Ti2C in P-3m1 (on the lattice of Zr2C) was studied in GGA-PBEsol, where its density of states within about 0.2 eV of the Fermi level equals 1.051 states/eV per atom and its mean Fermi velocity equals 2.020 10⁵ m/s.
tantalum monoboride (TaB) in Fm-3m, cubic (lattice parameters set to TaC values) was studied in r²SCAN, where its density of states within about 0.2 eV of the Fermi level equals 0.160 states/eV per atom, its mean Fermi velocity equals 6.932 10⁵ m/s, its shear modulus (Hill average) equals 209.3 GPa, its Young's modulus (Hill average) equals 525.6 GPa, its elastic constant C11 equals 796.5 GPa and its elastic constant C12 equals 138.9 GPa.
Within AM05, La2Mn3ZnSi4 in P-4m2 (spins ferromagnetic) is found to have a density of states within about 0.2 eV of the Fermi level of 0.686 states/eV per atom, a spin polarisation near the Fermi level of -25.71 % and a largest spin moment on one atom of 2.989 μB.
Within r²SCAN, Ca3CuN2O in P4/mmm, tetragonal (uniaxially strained by +2% along [001]) is found to have a density of states within about 0.2 eV of the Fermi level of 0.542 states/eV per atom, an energy relative to the unstrained cell of 3.803 meV/atom and a uniaxial stress, positive in tension of 3.977 GPa.
YScSe in P4/nmm (-0.8% biaxial strain in the (001) plane) was studied in LAK, where its density of states within about 0.2 eV of the Fermi level equals 0.710 states/eV per atom.
Within HSEsol+SOC, Ba3O in Cmme is found to have a density of states within about 0.2 eV of the Fermi level of 0.865 states/eV per atom.
FeTiAs in P-62m, hexagonal was studied in GGA-PBEsol, where its density of states within about 0.2 eV of the Fermi level equals 0.916 states/eV per atom, its spin polarisation near the Fermi level equals -27.63 %, its largest spin moment on one atom equals 2.021 μB, its magnetocrystalline anisotropy (positive for an easy axis) equals 0.023 meV/atom, its magnetocrystalline anisotropy per volume (positive for an easy axis) equals 0.267 MJ/m³ and its orbital moment of the most magnetic element equals 0.062 μB.
Mg6Pd2AlGa in Pmm2, orthorhombic (uniaxially strained by +1% along [010]) was studied in r²SCAN, where its density of states within about 0.2 eV of the Fermi level equals 0.341 states/eV per atom and its uniaxial stress, positive in tension equals 0.818 GPa.
Within GGA-PBEsol, TaAs in P-62m is found to have a density of states within about 0.2 eV of the Fermi level of 0.442 states/eV per atom.
Within PBEsol+SOC, Fe6InSb in P4/mmm is found to have a density of states within about 0.2 eV of the Fermi level of 0.777 states/eV per atom, a largest spin moment on one atom of 2.493 μB and a largest orbital moment on one atom, in size of 0.079 μB.
Within GGA-PBEsol, IrNiCu2 in C2/m is found to have a density of states within about 0.2 eV of the Fermi level of 1.005 states/eV per atom, a mean Fermi velocity of 2.788 10⁵ m/s, a shear modulus (Hill average) of 87.25 GPa, a Young's modulus (Hill average) of 232.8 GPa, a Poisson's ratio (Hill average) of 0.334 and a longitudinal speed of sound in a polycrystal of 5.150 km/s.
Y4SnSbS2 in P2/m, monoclinic (biaxial ε∥ = -1.6%, (010) plane) was studied in optPBE-vdW, where its density of states within about 0.2 eV of the Fermi level equals 0.317 states/eV per atom.